DFT results

[MACE-MPA-0 (machine-learned potential)] Y₆AsP₄Bi (space group #12), ε_[001] = +1.6%, uniaxial: energy relative to the unstrained structure = 2.200 meV/atom, uniaxial stress (+ tensile, − compressive) = 1.802 GPa
[r2SCAN+D3(BJ)] beta-GaSe, ε_[112̄0] = -1%, uniaxial: energy relative to the unstrained structure = 0.810 meV/atom, uniaxial stress (+ tensile, − compressive) = -0.993 GPa
[SevenNet-l3i5 (machine-learned potential)] hexagonal Ni₃N, +2% (101̄0) biaxial strain: energy relative to the unstrained structure = 3.512 meV/atom, direction-averaged in-plane stress σip (positive for tension) = 2.941 GPa
[LDA] cubic CsPbCl₃ (space group #221), +3% strain along the [110] axis, no transverse cell relaxation: energy relative to the unstrained structure = 4.006 meV/atom, uniaxial stress (+ tensile, − compressive) = 1.250 GPa
[MEAM (force field)] TiPd₃ (space group #59), ε_biax = +3% in the (001) plane, all other strains zero: energy relative to the unstrained structure = 30.38 meV/atom, direction-averaged in-plane stress σip (positive for tension) = 9.980 GPa
[MACE-MPA-0 (machine-learned potential)] Sr₃MgFe₂O₉ (space group #164), -3% (0001) biaxial strain: energy relative to the unstrained structure = 16.99 meV/atom, direction-averaged in-plane stress σip (positive for tension) = -7.729 GPa
[PBEsol] CuPN₂ (space group #122), +0.8% (100) biaxial strain: energy relative to the unstrained structure = 0.973 meV/atom, direction-averaged in-plane stress σip (positive for tension) = 2.530 GPa
[PBEsol] stannite Cu₂HgSnSe₄ (space group #121), -2% (001) biaxial strain: energy relative to the unstrained structure = 3.804 meV/atom, direction-averaged in-plane stress σip (positive for tension) = -1.229 GPa
[Stillinger-Weber (force field)] wurtzite CdSe, ε_[11̄00] = +2.4%, uniaxial: energy relative to the unstrained structure = 3.953 meV/atom, uniaxial stress (+ tensile, − compressive) = 1.909 GPa
[PET-OMat-S+D3(BJ) (machine-learned potential)] Bi2Sb2STe5 (space group R3m), +2% uniaxial strain along [11-20]: energy relative to the unstrained structure = 1.464 meV/atom, uniaxial stress (+ tensile, − compressive) = 0.737 GPa
[mBEEF] NbAs (space group #109), under +0.75% shear between [100] and [001]: energy relative to the unstrained structure = 0.117 meV/atom, shear stress τ = 0.446 GPa
[PET-OMat-S+D3(BJ) (machine-learned potential)] wurtzite MgTe (space group #186), ε_[112̄0] = -4.5%, uniaxial: energy relative to the unstrained structure = 7.343 meV/atom, uniaxial stress (+ tensile, − compressive) = -1.605 GPa